Calculations on WMoNi2 (P4/mmm) with r2SCAN yield a ΔEf of 0.09 eV/atom. With TM, we obtain for orthorhombic CrSn (P212121) (remark: doubtful: it includes the strain energy of another functional's geometry) a ΔEf of 0.23 eV/atom. With PET-MAD-S 1.6 (machine-learned potential), we obtain for monoclinic ordered Sn2.5Si0.5C2 (Cm) a ΔEf of 0.75 eV/atom. With r2SCAN, we obtain for trigonal Cd3Se2Te (P31m) a ΔEf of -0.68 eV/atom. With HSE06, we obtain for rhombohedral Ni2Se3 (R-3) (remark: doubtful: it includes the strain energy of another functional's geometry) a ΔEf of -0.29 eV/atom. With r2SCAN, we obtain for Sr2Pd3AgBi4 (P-4m2) a ΔEf of -0.57 eV/atom. With AM05, we obtain for tetragonal ordered In0.8Al0.2P0.6Sb0.4 (I-4m2) a ΔEf of -0.14 eV/atom. Calculations on trigonal triuranium octaoxide (P-31m) with HSE06 (remark: doubtful: it includes the strain energy of another functional's geometry) yield a ΔEf of -3.11 eV/atom. As measured, U3O8 (Amm2) has a formation enthalpy of -3535 kJ/mol (298 K). With r2SCAN+rVV10, we obtain for monoclinic CoRuBr6 (C2/m) a ΔEf of -0.62 eV/atom. With RPA@r2SCAN, we obtain for rhombohedral HfCr2C2 (R-3m) (remark: doubtful: it includes the strain energy of another functional's geometry) a ΔEf of -0.27 eV/atom. With HSE06, we obtain for Mo3AlC2 MAX phase a ΔEf of -0.04 eV/atom. Calculations on hexagonal KScTe2 (P63/mmc) with r2SCAN yield a ΔEf of -1.49 eV/atom. Calculations on trigonal lead metaantimonate (P-31m) with MACE-MPA-0 (machine-learned potential) yield a ΔEf of -1.61 eV/atom. Calculations on tetragonal Li2GeCl4 (I4/mmm) with SCAN (remark: doubtful: it includes the strain energy of another functional's geometry) yield a ΔEf of -1.34 eV/atom. With optB88-vdW, we obtain for rhombohedral Ni3Ge4 (R-3m) (remark: doubtful: it includes the strain energy of another functional's geometry) a ΔEf of -0.11 eV/atom. With LAK, we obtain for orthorhombic Ge2SnSSe2 (Imm2) (remark: doubtful: it includes the strain energy of another functional's geometry) a ΔEf of -0.16 eV/atom.